gas-phase ligand-exchange intermediate (reactants Pt(CH2CHCH2)2 + Si2H6, products PtH(CH2CHCH2) + CH2CHCH2SiH2SiH3), spin singlet, Pt-C retained and Pt-H formed, other reacting bonds absent by r²SCAN-D4//ωB97X-D3(BJ) (remark: not checked against measurements) -> enthalpy relative to the separated reactants at 298 K -30.2 kJ/mol
intermediate of the gas-phase silylation Ta((CH3)3CN)(N(CH3)2)3 + SiHCl3 → Ta((CH3)3CN)(N(CH3)2)2(SiCl3) + HN(CH3)2, singlet spin state, no reacting bonds other than Ta–N (old) and H–N (new) by PW6B95-D3(BJ)//ωB97X-D3(BJ) (remark: not checked against measurements) -> enthalpy relative to the separated reactants at 298 K -20.1 kJ/mol
encounter complex for gas-phase conversion of IrCl3 and SiH2I2 into IrCl2I and SiH2ClI by ligand exchange, in the S = 1 spin state by PBE0-D3(BJ)//ωB97X-D3(BJ) (remark: not checked against measurements; strong spin-orbit coupling is left out) -> enthalpy relative to the separated reactants at 298 K -127.6 kJ/mol
post-reaction complex for the gas-phase ligand metathesis SnCl2 + In(CH3)3 → Sn(CH3)Cl + In(CH3)2Cl, singlet spin state by r²SCAN-D4//ωB97X-D3(BJ) (remark: not checked against measurements) -> enthalpy relative to the separated reactants at 298 K -133.6 kJ/mol